First-principles data

According to r²SCAN, averaged at 300 K, over all directions, Ge4S7SeSn4 (space group P21) has a mean hole mass of 0.41 mₑ.
At the r²SCAN+rVV10, without spin-orbit coupling, averaged at 300 K, over all directions level, O2SnZn (space group Cmc21) shows a mean hole mass of 0.98 mₑ.
According to r²SCAN, averaged at 300 K, over all directions, Li5O5Sb (space group C2/m) has a mean hole mass of 4.20 mₑ.
At the r²SCAN+rVV10, averaged at 300 K level, Ba2SnO2S2 (space group I4/mmm) shows a mean hole mass of 1.05 mₑ.
According to r²SCAN+rVV10, without spin-orbit coupling, averaged at 300 K, over all directions, Se6Si2SnZr (space group P312) has a mean hole mass of 0.74 mₑ.
According to r²SCAN, averaged at 300 K, over all directions, BaK4P6Zn6 (space group P312) has a mean hole mass of 0.46 mₑ.
According to r²SCAN, averaged at 300 K, over all directions, GeSe2Sn (space group Pmn21) has a mean hole mass of 0.28 mₑ.
At the r²SCAN+rVV10, averaged at 300 K level, fülöppite Pb3S15Sb8 shows a mean hole mass of 1.44 mₑ.
At the r²SCAN, averaged at 300 K, over all directions level, Ag2O5SiZn2 (space group C2) shows a mean hole mass of 5.93 mₑ.
According to r²SCAN, averaged at 300 K, over all directions, BaCd2P2 (space group P-3m1) has a mean hole mass of 0.42 mₑ.